Computed values

DFT (r2SCAN) run on monoclinic TaMo3PdHg [P2/m, monoclinic] finished: E_f = 0.0 eV atom⁻¹
band alignment in G0W0 (on r2SCAN's bands) run on monoclinic Bi2MoO5Cl2 [P2/c, monoclinic], (100) surface finished: G0W0 ionization potential = 9.42 eV, electron affinity from one-shot GW = 5.44 eV